crystal  symmetry  theory  remark  result
Sn$_{8}$AgPd$_{2}$  C2/m  r2SCAN meta-GGA  -  avg. Bader charge (Pd) -0.75 e; avg. Bader charge (Ag) -0.25 e; avg. Bader charge (Sn) 0.22 e
ZnMgK$_{2}$P$_{2}$  Ibam  r²SCAN shifted to the HSE06 gap  -  calculated energy difference ΔE (absorption onset minus band gap) 0.39 eV; direct absorption onset at α = 10 μm⁻¹ 3.24 eV; optical absorption coefficient for vertical transitions at a wavelength of 589 nm 0.0057 per μm; photovoltaic efficiency limit of a 0.5 μm film from direct optical transitions 11.2 %
NpAgK$_{2}$O$_{6}$  I4/mmm  r2SCAN meta-GGA  Its Ag is formally divalent, but has no moment here. Opposed spins weren't tried, and may lie lower and have a far wider gap, so this state and its values may be false  formation energy from the elements -1.88 eV per atom
AgHg2O2(NO3)  Pnma  r²SCAN+rVV10  -  average electron effective mass 0.62 mₑ
Ba3ZnRu2O9  P-3m1  r2SCAN meta-GGA  -  hole effective mass in the ab plane 3.2 mₑ; m*$_{h}$,∥c 3.6 mₑ
C$_{8}$H$_{6}$O$_{4}$  P$\bar{1}$  HSE06 hybrid DFT  -  calculated E$_{g}$ (direct) 3.69 eV; calculated band gap with SOC 3.60 eV
monoclinic FePO$_{4}$·2H$_{2}$O  -  r²SCAN+U  -  elastic stiffness constant C$_{11}$ 131 GPa; elastic stiffness constant C$_{12}$ 54.9 GPa; elastic stiffness constant C$_{13}$ 29.4 GPa; elastic stiffness constant C$_{22}$ 118 GPa; elastic stiffness constant C$_{23}$ 36.8 GPa; elastic stiffness constant C$_{33}$ 131 GPa
C10H24Br3HgN  P-1  r²SCAN+rVV10  -  Bader volume averaged over N sites 7.2 Å3; Bader volume averaged over H sites 6.5 Å3; Bader volume averaged over Hg sites 24.5 Å3; Bader volume averaged over C sites 8.8 Å3; Bader volume averaged over Br sites 38.4 Å3